Calculated properties

r²SCAN predicts that an O atom (bonded to 3 Ga; 3.99 Å from the defect) at an O vacancy holding one H (charge -1; as H on metal; the missing O was bonded to 3 Ga; nearest metals Ga at 1.6 Å, Ga at 1.9 Å, Ga at 2.1 Å, Ga at 3.2 Å and Ga at 3.4 Å) in amorphous Ga2O3 (remark: not checked against measurements; a learned potential made the glass; metals trap two of the electrons; without the cell's charged background, about 0.2 eV higher per unit of positive charge; with the core hole its sign may differ) has an initial-state O 1s core-level binding energy shift relative to the O average in the defect-free film of 0.06 eV and a ΔEB(O 1s, initial state) with respect to the same site in the defect-free cell of -0.02 eV.
PBEsol on HSE06 geometries predicts that Al on Si's site next to Al on Si's site in 4H-SiC in P63mc (4H polytype, charge 0, spin 1, on the quasi-cubic site of Si and the quasi-cubic site of Si, about Cs symmetry) (remark: such values missed their lab check; the ground state is unsure; probably depends on the cell's size; not corrected for spin contamination; values under 150 MHz may be the supercell's) has a DSS of 1059 MHz and an unsigned ZFS E value (electron spin dipolar term only) of 56 MHz.
PBEsol on HSE06 geometries gives the Al_Hf-N_O complex in HfO₂ in Pca2₁ (charge +1, spin 1/2, on the O site with 3 Hf at a mean 2.10 Å, about C1 symmetry, nucleus: Al with 4 O at 1.81 to 2.02 Å and 1 N at 1.93 Å, part of the defect, 1.93 Å from the atom with the most spin) (remark: the electron may be partly the host's own) a ²⁷Al nuclear quadrupole coupling constant (NQCC) of -10.2 MHz and a spin density integrated over the atom's Voronoi cell of -0.003 electrons.
r2SCAN on r2SCAN+rVV10 geometries gives a surface O atom (bonded to Sn, and to Ti of the adsorbate; level with the adsorbate-free surface's top heavy atom) beside the adsorbed product of the step O-H* + TiCl4 → O-TiCl3* + HCl on hydroxylated rutile SnO₂(110) (OH_t 4.7 nm⁻², OH_br 4.7 nm⁻²) (surface coverage 0.78 nm⁻²) (remark: the product may have lower forms) a Bader atomic charge q(O) in the electronic ground state of -1.11 e and a net Bader charge of the core-ionized oxygen atom, core-hole charge included of -0.70 e.
harmonic transition-state theory on rev-vdW-DF2 gives the reaction CO₂* → CO* + O* on Al-terminated D023-ZrAl₃(110) (remark: this method missed its lab check on barriers) a log10 k_fwd (s⁻¹) at 200 °C of 11.4, a log10 k_fwd (s⁻¹) at 300 °C of 11.7, a log10 k_fwd (s⁻¹) at 400 °C of 11.9, a lg(k_rev/s⁻¹) at 300 °C, site-normalised, unit coverages of 0.4 and a log10 of the probability of reaction per surface impingement from the gas at 300 °C of 0.0.
r²SCAN gives P-4m2 Si₃Ge with 3.8×10²⁰ C atoms/cm³ occupying 1.04% of the Si positions (ordered alloy, neutral-dopant supercell, site adjacent to 4 Si atoms, cell held at the pristine r2SCAN lattice, -42m point symmetry at the site, spin-orbit coupling omitted) (remark: not checked against measurements; another form is close in energy, and other methods may prefer it) an EC at 0.33 of ΓZ minus E_CBM (undoped host) of 0.189 eV and a Δ(E_valley − E_CBM) on doping for the conduction valley at fraction 0.33 from Γ toward Z of 0.017 eV.
RPBE ΔSCF on r2SCAN+rVV10 geometries predicts that a Si atom (in SiH; bonded to H, and to 3 Pd of the surface) of reacted SiH2I2 (split into SiH (on Pd), H (on Pd) and 2 × I (on Pd)) on adsorbate-free Pd (111) facet (surface coverage 0.95 nm⁻²) (remark: not checked against measurements; other products may be lower) has a vacuum-referenced Si 2p3/2 binding-energy shift (work function of the adsorbate-free surface added) vs. gas-phase SiH₂I₂ (Si bonded to 2 H and 2 I) of -3.27 eV.
binary-encounter-Bethe (BEB) theory on Hartree-Fock orbitals with an ωB97M-V threshold gives gaseous ZnCl2(NH3) (name: amminedichlorozinc) (remark: not checked against measurements) an electron-impact ionization rate constant (Maxwellian EEDF, Te = 2 eV) of 2.9e-16 m³/s.
RPBE on rescaled r2SCAN geometries predicts that Cl trapped at a vacancy of C in W2C in P-31m (the lowest of the inequivalent C sites, Cl next to 6 W and 7 C) (remark: not checked against measurements; includes the vacancy's move to another kind of site) has a binding energy of interstitial chlorine to the vacancy excluding ZPE (positive for attraction) of 0.87 eV and a Cl–vacancy binding energy (relative to interstitial Cl, positive for attraction, with r2SCAN ZPE correction) of 0.87 eV.
HSE06 gives the Al_Zr-Ta_Zr complex in monoclinic ZrO₂ in P2₁/c (charge +1, spin 1/2, about C1 symmetry, nucleus: Ta with 7 O at 1.95 to 2.26 Å, part of the defect, 4.04 Å from the atom with the most spin) (remark: transition-metal guests' couplings missed their lab check; a lower, rearranged state exists; the PAW potential made test molecules' isotropic parts too large; the isotropic part lacks core polarization; in a test radical the isotropic part was over 25% off the all-electron value) a ¹⁸¹Ta isotropic hyperfine constant a of 0.85 MHz.
DLPNO-CCSD(T)/CBS//B3LYP-D4 plus ωB97M-V/SMD solvation predicts that the aqueous cleavage of the Al-P bond of AlCl2(H2O)-PH2 (a cluster model of AlP) by HF (3 further explicit waters, etchant at 1 mol/L, a path on which the metal first binds the new group) (remark: this method missed its lab check; in ωB97M-V/SMD it lies below a neighboring minimum, so is no barrier from that side; includes the metal's uptake of water; the metal may hold too few waters) has a Gibbs energy ΔG of the Al–P bond-breaking transition state TS3 at 25 °C referenced to infinitely separated reactants of -98.6 kJ/mol.
PBEsol predicts that the band of the symmetric C-H stretch of CH3 bonded to N (6 modes per cell) at the reacting site after the step Ti(NMe2)4 → Ti(NMe2)3* + NMe2* on Ru(0001)-(2×2)-O (hcp hollow, 1/4 ML) (supercell cross-section 1.0 nm²) (remark: such values missed their lab check in r2SCAN+rVV10; the product may have lower forms) has an intensity-weighted centroid of the harmonic frequencies of 2851 cm-1.
r²SCAN gives an O atom (bonded to 2 In and 1 Ga; 3.45 Å from the defect) at interstitial H (charge +1; as a hydroxyl; nearest metals In at 2.3 Å, Ga at 2.4 Å, Ga at 2.7 Å, In at 3.0 Å and In at 3.2 Å) in a-InGaO (In:Ga = 2:1) (remark: such values missed their lab check; a learned potential made the glass) a nuclear quadrupole coupling constant C_Q of ¹⁷O of 6.02 MHz and a η (EFG) of 0.73.
r2SCAN + T-matrix gives Pb_Ga in wurtzite GaN in P6₃mc (q = -1) (remark: not checked against measurements; the defect's scattering is probably a little low; a charged defect's resonance can depend on the cell's size) a lowest resonant phonon-scattering frequency, sharp or broad, from the scattering phase shifts of 2.1 THz.
LDA predicts that polar o-HfO₂ with 6.25% of the cations replaced by Er and 1.56% of the O sites left vacant as compensation (+2% biaxial strain relative to the polar phase's (111) plane, lowest-energy orientation for this phase, one Hf₃₀Er₂O₆₃ SQS cell) (remark: not checked against measurements) has a pseudocubic short-axis length of 5.033 Å, a median of the three pseudocubic lattice parameters of 5.059 Å and a longest pseudocubic lattice parameter of 5.231 Å.
one-shot HSE06 on r2SCAN+rVV10 orbitals and geometries predicts that a T-phase (P42/nmc) Hf₀.₅Zr₀.₅O₂ (101) film with 5 layers of metal ions and vacuum on both sides (3.6 x 3.6 x 5.2 Å reference cell for hkl, interleaved Hf and Zr planes, top and bottom surfaces each with 3 NH₃ adsorbed per 45 Å² cell) (remark: this method missed its lab check; it may have no barrier to the lower form; sensitive to the arrangement of H; only metastable; the k-mesh can miss a band edge) has an ionisation potential from the bulk valence band maximum at the higher-vacuum-level face of 5.93 eV.
rev-vdW-DF2 predicts that the reaction RuCl2(CO)3* + H* → RuCl(CO)3* + HCl* on Ru/Si-terminated CsCl-type RuSi(110) precovered with 10.3 H per nm² (cell cross-section 0.97 nm^2) has a stretched Ru-Cl bond length in the TS geometry (bond breaking) of 3.31 Å, a dTS(Cl-H), forming bond of 1.35 Å, a rigid-slab imaginary frequency at the first-order saddle point, given as a positive number of 44 cm-1, a q_Bader(ads) at the TS of -0.75 e and a ZPE correction to the forward barrier of -0.03 eV.
HSE06 on r2SCAN geometries predicts that a Zn atom (bonded to 5 O at 1.96 to 2.20 Å) in a-InZnO (In:Zn = 1:1) (non-defective cell, melt-quench realization 5) (remark: such values missed their lab check; a learned potential made the glass) has a zinc-67 quadrupolar coupling C_Q of -15.7 MHz.
CCSD(T)//PBE0-D3(BJ) gives the gas-phase reaction CuH → Cu + H (remark: not checked against measurements; the program warned about an electronic state) a bond dissociation enthalpy, ΔH_298 of 277.0 kJ/mol.
r2SCAN+rVV10 predicts that rock-salt MgO with 1 Hf for Mg and 1 Mg vacancy in 16 formula units (lowest arrangement found, stress-free, space group I4/mmm) (remark: not checked against measurements) has an oxygen character of the valence-band-edge states of 0.97, an O contribution to the conduction band minimum of 0.44, a Mg contribution to the conduction band minimum of 0.41 and a Hf contribution to the conduction band minimum of 0.15.
r²SCAN gives an O atom (bonded to 3 Ga; 3.64 Å from the defect) at an O vacancy with one H 3.9 Å away (charge -1; as H on metal; the missing O was bonded to 1 In, 2 Ga and 1 Zn; the metals nearest to the vacant site are Zn at 1.5 Å, Ga at 1.8 Å, Ga at 2.1 Å, Zn at 2.6 Å and In at 3.6 Å) in amorphous oxide with a metal composition of In:Ga:Zn = 2:3:1 (remark: such values missed their lab check; a learned potential made the glass; metals trap two of the electrons, and in HSE06 such forms are almost never as stable as charge +1) a nuclear quadrupole coupling constant C_Q of ¹⁷O of 5.04 MHz and a η (EFG) of 0.88.
harmonic transition-state theory on rev-vdW-DF2 gives the surface reaction PF₃_ads → PF₂_ads + F_ads on NiSi(010) terminated by both Ni and Si atoms (axis convention b < a < c) (remark: this method missed its lab check on barriers) a log10 k_fwd (s⁻¹) at 200 °C of 7.8, a log10 k_fwd (s⁻¹) at 300 °C of 8.7, a log10 k_fwd (s⁻¹) at 400 °C of 9.2, a lg(k_rev/s⁻¹) at 300 °C, site-normalised, unit coverages of -0.7 and a log10 of the probability of reaction per surface impingement from the gas at 300 °C of -0.1.
PBEsol (partly with r2SCAN force constants) + T-matrix and Boltzmann transport predicts that Zr_Mg in rock-salt MgO (charge state +1, 1 unpaired electron, free-carrier scattering neglected, defect concentration 1 × 10²⁰ cm⁻³) (remark: the same calculation in r2SCAN missed its lab check on dopants that give free carriers; the defect's scattering is probably a little low; leaves out scattering by the defect's spin or reorientation; sensitive to a small gap between the defect's levels) has a lattice thermal conductivity (T = 300 K, boundary mean free path Λb = 20 nm) of 16.0 W/m-K, a lattice thermal conductivity (T = 300 K, boundary mean free path Λb = 100 nm) of 23.8 W/m-K and a lattice thermal conductivity (T = 300 K, boundary mean free path Λb = 1000 nm) of 31.0 W/m-K.
r²SCAN gives missing O atom with S added, near the boundary of amorphous SiO₂ on amorphous InGaZnO₄ (0.3 Å from interface 1 on the amorphous SiO₂ side) (remark: one site in one model; includes a wider rearrangement of the stack; its depth differs with its charge; the same calculation in HSE06 missed its lab check) a (+2/0) charge transition level above the VBM of amorphous InGaZnO₄ of 0.66 eV.
ωB97M-V/C-PCM//B3LYP-D4 predicts that aqueous-phase scission of the yttrium–oxygen bond in YF₂(H₂O)-OY(OH)₂(H₂O) (a molecular model for Y₂O₃) by H₃PO₄ (3 additional explicit waters, etchant concentration 1 mol/L, via initial coordination of the entering group to the metal) (remark: this method missed its lab check; rough, as its top isn't a saddle; the metal has fewer neighbors than in many solids, so may react far more easily than its film; the metal may hold too few waters; ωB97M-V's barriers on metals are below measured ones; forms with a further bridge, which can be much lower, were left out) has a Gibbs free energy barrier at 25 °C (largest rise from the reactants or any preceding minimum) of 63.6 kJ/mol and a per-bond log10 TST rate (rate in s⁻¹) for 1 M etchant at T = 25 °C of 1.6.
r2SCAN+rVV10 + harmonic transition-state theory on rescaled r2SCAN geometries and vibrations gives F migration by the interstitial mechanism in VC in Fm-3m (at rest F takes a site of C and pushes that atom out) (remark: not checked against measurements; run without spin, though r2SCAN would give the crystal moments; the small cell strains the saddle, raising its energy; a lower path may have been missed; most of the impurity would be trapped at vacancies, so a measured diffusivity would be lower) a log₁₀ D (D in m²/s) at 100 °C of -62.8, a log₁₀ D (D in m²/s) at 400 °C of -37.6, a log₁₀ D (D in m²/s) at 800 °C of -25.9, an activation energy for diffusion from the Arrhenius slope at 400 °C of 4.19 eV and a log10 D0 (D0 in m²/s, T = 400 °C) of -6.2.
HSE06 on r2SCAN+rVV10 geometries gives HfS₂ (P-3m1) with 2.08% As substitution for S (6.2×10²⁰ cm⁻³) (neutral dopants periodically arranged in the layered bulk, cell fixed to the undoped r2SCAN+rVV10 one, spin-orbit interaction omitted) (remark: not checked against measurements) a host-core-aligned shift of the conduction band minimum (CBM) with doping of 0.016 eV, a Bloch character retained by the conduction band edge of 99 %, an As-projected weight of the conduction-band edge of 0.3 % and a CBM spin splitting (minority − majority) of 0.012 eV.
r2SCAN ΔSCF on r2SCAN+rVV10 geometries predicts that an Al atom (bonded to 3 Cl, and to O of the surface) of intact adsorbed AlCl3 on OH/NH-terminated β-Si₃N₄(0001) with 6.0 OH nm⁻² and 6.0 NH nm⁻² (surface coverage 0.67 nm⁻²) (remark: not checked against measurements; the surface is metastable, as it has a lower form; a bond of the surface opens) has a XPS chemical shift of Al 2p3/2 vs. Al bonded to 3 Cl in AlCl₃(g) of -2.28 eV, an initial-state contribution to the Al 2p3/2 core-level shift relative to Al bonded to 3 Cl in gas-phase AlCl₃ of -1.24 eV and an Al 2p3/2 BE shift due to final-state effects, referenced to Al with 3 bonded Cl neighbors in AlCl₃ vapor of -1.04 eV.
r2SCAN ΔSCF on r2SCAN+rVV10 geometries gives a surface O atom (bonded to H and 2 Al, and to V of the adsorbate; donating 2 H bonds to O; level with the adsorbate-free surface's top heavy atom; one of 2 alike) beside the adsorbed product of the step O-H* + VOCl3 → O-VOCl2* + HCl on hydroxylated α-Al₂O₃(0001) surface with 15.3 bridging OH groups per nm² (surface coverage 0.73 nm⁻²) (remark: its lab check passed, but had no case like this; the product may have lower forms) an O 1s core-level binding energy (CLBE, from the surface's pre-adsorption vacuum level, aligned to one measured peak) of 535.71 eV, an O 1s core-level shift with respect to the substrate line of 1.47 eV, an O 1s initial-state shift vs. the substrate line of 0.99 eV and a final-state term of ΔEB(O 1s) relative to the substrate peak of 0.48 eV.
PBE0-D3(BJ)/SMD//B3LYP-D4 predicts that the oxidation of the Ga–N bond in the GaN cluster model GaCl₂(H₂O)-NH₂ by Br₂ in aqueous solution (with 3 extra water molecules treated explicitly, 1 mol L⁻¹ etchant, oxidation via a multistep mechanism) (remark: this method missed its lab check; a lower path may exist; rough, as its top isn't a saddle; the metal has fewer neighbors than in many solids, so may react far more easily than its film; the metal may hold too few waters; ωB97M-V's barriers on metals are below measured ones) has a Gibbs free energy barrier at 25 °C (largest rise from the reactants or any preceding minimum) of 86.7 kJ/mol and a per-bond log10 TST rate (rate in s⁻¹) for 1 M etchant at T = 25 °C of -2.4.
r2SCAN ΔSCF on r2SCAN+rVV10 geometries predicts that a C atom (bonded to 2 H, O and C; one of 4 alike) of intact adsorbed Si(OEt)4 on clean Ge(100)-p(2×2) with buckled dimers (surface coverage 0.78 nm⁻²) (remark: its lab check passed, but had no case like this) has a C 1s core-level binding energy (CLBE, from the surface's pre-adsorption vacuum level, aligned to one measured peak) of 291.78 eV.
PW6B95-D3(BJ)//ωB97X-D3(BJ) gives the gas-phase oxidative addition Pt(CH3)2(cod) + Cl2 → Pt(CH3)2(cod)Cl2 (cod: 1,5-cyclooctadiene) (remark: the same calculation in ωB97M-V missed its lab check on activation energies) an enthalpic barrier at 298 K from infinitely separated reactants along the singlet reaction path of 82.9 kJ/mol.